{"formula": "tetragonal Sr2IrPt3Ge4", "sg": "P-4m2, No. 115", "case": "neutral Sr interstitial, 30 atoms per supercell, pure elements as reference", "xc": "r²SCAN+SOC", "remark": "doubtful: it includes the strain energy of another functional's geometry", "defect formation energy [eV]": 4.19}
{"formula": "tetragonal BaZnGa2Al", "sg": "I-4m2, No. 119", "case": "neutral Ba vacancy, calculated in a cell of 25 atoms", "xc": "r²SCAN+D3(BJ)+SOC", "density of states within about 0.4 eV of the Fermi level [states/eV per atom]": 0.363}
{"formula": "BaAuSbTe3", "sg": "P21/m", "case": "(010) surface, 11.1 Å film", "xc": "HSEsol", "calculated smallest direct gap [eV]": 1.274}
{"formula": "monoclinic Pt2Ni8Ga(110)", "sg": "C2/m, No. 12", "case": "3.5-Å-thick slab", "xc": "PBEsol", "net moment [μB/atom]": 0.50}